Simulation summary

Compound; Symmetry; Case; Method; Remark; Migration barrier (along [0 0 1]) [eV]
ZrSiO4; I41/amd; Co migration by the interstitial mechanism, zircon-type, charge +3; HSE06; "At the highest saddle the closed shell isn't the lowest electronic state; If the spin changes on the way, to 4 unpaired electrons, the barrier in r2SCAN could be as low as 1.07 eV; If the spin changes on the way, to 4 unpaired electrons, the barrier in HSE06 could be as low as 0.86 eV; If the spin changes on the way, to 2 unpaired electrons, the barrier in r2SCAN in the smaller cell could be as low as 1.23 eV"; 2.00